DFT results

Within LDA, the (11-20) surface of MgNi4P2 (R-3m) (9.4 Å film) is found to have a work function of 4.84 eV.
YFe4Si2(100) (P42/mnm, #136) (7.0 Å thick) was studied in HSE06 (remark: doubtful), where its work function equals 4.51 eV.
Zr2O(010) (Pnnm, #58) (8.5 Å thick) was studied in PBEsol, where its work function equals 3.82 eV.
Nb3WMo6(010) (P21/m, #11) (8.9 Å thick) was studied in HSE06, where its work function equals 4.47 eV.
A (010) film of TiW2NbO8 (film thickness ~10 Å, plane indexed on the ordered lattice, S replacing the outermost O atoms) was studied in r2SCAN, where its work function equals 4.88 eV.
Within LDA, MgZnGa(001) (C2/m, #12) (14.8 Å thick) is found to have a work function of 3.92 eV.
Within r2SCAN, VPd5(100) (Cmmm, #65) (3.8 Å thick) is found to have a work function of 4.69 eV.
Within r2SCAN, a (110) film of TiPt2Al (approximately 8 Å thick, with Ga on the outermost Al sites) (remark: doubtful) is found to have a work function of 4.51 eV.
Within HSE06, the (11-20) surface of Sr2FeAuO6 (R-3) (8.4 Å film) (remark: not the ground state) is found to have a work function of 5.81 eV.
Ir2RhAl8(001) (Immm, #71) (11.4 Å thick) was studied in HSE06, where its work function equals 4.72 eV.
A sheet of WSnS2Se2 (Cm, #8) (3L) was studied in r2SCAN+rVV10 (remark: doubtful), where its work function equals 5.90 eV.
Within GAM, a (101) film of Sr3Co2O4Cl2 (approximately 8 Å thick) is found to have a work function of 3.85 eV.